DFT results

ordered GaTe0.5Se0.5 (P6_3mc) (+1.6% biaxial strain in the (0001) plane) was studied in DFT-LDA, where its strain energy Es equals 3.724 meV per atom and its avg. in-plane stress (+ = tension) equals 1.504 GPa.
C20H16Br2 (P-1) (-0.8% biaxial strain in the (001) plane) was studied in r2SCAN+rVV10, where its strain energy Es equals 0.063 meV per atom and its avg. in-plane stress (+ = tension) equals -0.190 GPa.
Within PET-OMat-S (machine-learned potential), ordered Ti0.5Zr0.5O2 (C2/m) (-1.5% uniaxial strain along [001]) is found to have a strain energy Es of 1.465 meV per atom and a σ (uniaxial, tension positive) of -2.330 GPa.
Within MACE-MPA-0 (machine-learned potential), MoN4Ti3 (R-3m) (+3% biaxial strain in the (0001) plane, other dimensions held) is found to have a strain energy Es of 29.31 meV per atom and an avg. in-plane stress (+ = tension) of 14.97 GPa.
Within SevenNet-0 (machine-learned potential), Ag5Al4 (P-1) (-1.5% uniaxial strain along [001]) is found to have a strain energy Es of 0.669 meV per atom and a σ (uniaxial, tension positive) of -0.845 GPa.
Zr2Si (Pnma) (+2.4% biaxial strain in the (001) plane) was studied in PET-MAD-S 1.6 (machine-learned potential), where its strain energy Es equals 12.99 meV per atom and its avg. in-plane stress (+ = tension) equals 4.311 GPa.
ordered In0.5Al0.5P0.5As0.5 (P3m1) (+3% uniaxial strain along [1-100], other dimensions held) was studied in GFN1-xTB (tight binding), where its strain energy Es equals 5.901 meV per atom and its σ (uniaxial, tension positive) equals 2.620 GPa.
Within r2SCAN meta-GGA, Ba2F6Mg (I4/mmm) (+1.5% shear strain between [001] and [100]) is found to have a strain energy Es of 0.425 meV per atom and a tangential stress of 0.624 GPa.
Ruddlesden-Popper Ba2O4Zr (+4.5% shear strain between [001] and [100]) was studied in DFT (PBEsol), where its strain energy Es equals 4.709 meV per atom and its tangential stress equals 2.009 GPa.
Within SOGGA, As2O6Ra (P-31m) (+2.4% uniaxial strain along [1-100], other dimensions held) is found to have a strain energy Es of 5.395 meV per atom and a σ (uniaxial, tension positive) of 5.478 GPa.
Within MACE-MPA-0 (machine-learned potential), PtSiTa (Pnma) (+1.5% biaxial strain in the (001) plane) is found to have a strain energy Es of 7.761 meV per atom and an avg. in-plane stress (+ = tension) of 5.296 GPa.
Within MACE-MPA-0 (machine-learned potential), Fe15Pt (Pm-3m) (+1% uniaxial strain along [001], other dimensions held) is found to have a strain energy Es of 0.986 meV per atom and a σ (uniaxial, tension positive) of 2.555 GPa.
Cu3AsS4 (P-43m) (+3% uniaxial strain along [001]) was studied in MACE-MPA-0 (machine-learned potential), where its strain energy Es equals 1.901 meV per atom and its σ (uniaxial, tension positive) equals 1.119 GPa.
Within HSE06 hybrid DFT, ordered LaPd2Ga0.5Al1.5 (P-4m2) (-3.6% uniaxial strain along [001], other dimensions held) (remark: doubtful) is found to have a strain energy Es of 12.37 meV per atom.
orthorhombic Bi2Se3 (Pnma) (-0.75% uniaxial strain along [010]) was studied in PET-OMat-S (machine-learned potential), where its strain energy Es equals 0.236 meV per atom and its σ (uniaxial, tension positive) equals -0.351 GPa.
ordered Mg0.25Zn0.75O (Pm) (+1.5% uniaxial strain along [001]) was studied in rigid-ion Morse (force field), where its strain energy Es equals 0.796 meV per atom and its σ (uniaxial, tension positive) equals 1.464 GPa.